Simulation summary

1. substrate-free HfO2 film 6 cation layers thick, cut parallel to the (101) plane of the tetragonal P42/nmc crystal, indices referred to a 3.6 × 3.6 × 5.2 Å cell, clean surfaces, 1 Be substituting for Hf and 1 O vacancy per 45 Å² surface cell, dopants in the top cation layer: r²SCAN on r²SCAN+rVV10 geometries (remark: the same calculation in r2SCAN+rVV10 missed its lab check; the doped film is only metastable; the doped film is only metastable with the dopants in the middle) segregation energy from the film's middle (negative if favorable) -2.098 eV per Be